DFT results

Crystal, Symmetry, Theory, Shear modulus [GPa], Young's modulus [GPa], Poisson ratio, Density [g/cm³], Hydrostatic bulk modulus [GPa], Universal anisotropy index
Y3PdCu2, "P4/mmm, no. 123", r2SCAN, 35.7, 93.5, 0.31, 6.60, 81.4, 0.02